Computed values

Crystal  Space group  System  Functional  Calculated energy gap [eV]
rhombohedral AlBN2  R3m  +3% biaxial strain in the (0001) plane  HSE  4.5